- ZrO2 (polar orthorhombic Pca2₁) doped with Ba on 3.12% of the cation sublattice and charge-balanced by vacancies on 1.56% of O sites, clamped to the polar phase's (111) plane at +1% biaxial strain, in its own lowest orientation, one quasi-random Zr31BaO63 cell: r²SCAN+rVV10 average Bader charge per Ba atom 1.53 e, average Bader charge per Zr atom 2.69 e, average Bader charge per O atom -1.34 e
- HfO2 (polar orthorhombic Pca2₁) doped with Ba on 3.12% of the cation sublattice and charge-balanced by vacancies on 1.56% of O sites, (111) film at -3% biaxial strain, one quasi-random Hf31BaO63 cell: r²SCAN+rVV10 average Bader charge per Ba atom 1.51 e, average Bader charge per Hf atom 2.71 e, average Bader charge per O atom -1.36 e